Simulation summary

formula & system & method & remark & minimum log10 ratio of the uptake rate on Ru(0001) to that on SiOCH at 150 °C & minimum log10 ratio of the uptake rate on Ru(0001) to that on SiOCH at 250 °C & minimum log10 ratio of the uptake rate on Ru(0001) to that on SiOCH at 350 °C & upper end of the range of log10(rate on Ru(0001) / rate on SiOCH) for uptake at 150 °C & upper end of the range of log10(rate on Ru(0001) / rate on SiOCH) for uptake at 250 °C & upper end of the range of log10(rate on Ru(0001) / rate on SiOCH) for uptake at 350 °C \\
\hline
bare Ru(0001) versus methylated amorphous SiO₂ (SiOCH model) with 2.8 Si-CH₃ per nm² and 1.4 OH per nm² & initial uptake of (1-ethyl-1,4-cyclohexadiene)(ethylbenzene)ruthenium after the inhibitor acetic acid (100 Pa; a full layer wherever it stays), precursor gas at 10 Pa & transition-state theory on optB88-vdW//r2SCAN+rVV10 (no better than guessing on published processes) & r2SCAN+rVV10 missed its lab check on sticking probabilities; first steps on ideal surfaces, not a film's selectivity; one patch of a glass that a learned potential made; the limits are for a further step that takes 1 s or no time; the slab may have a lower form; this approach missed its lab check on selectivity; uptake on Ru(0001) is rough; uptake on SiOCH may be too low & -18.6 & -14.6 & -11.8 & -15.4 & -9.4 & -5.4 \\